Calculated properties

With ωB97X-D3(BJ), we obtain for gaseous disilazane⁺ (doublet, cation of: disilazane) a net Hirshfeld charge on each SiH3 fragment of 0.45 e, a q_Hirshfeld(NH group) of 0.10 e, a Hirshfeld spin density on each SiH3 group of 0.12 and a Hirshfeld group spin population ρ_spin(NH) of 0.76.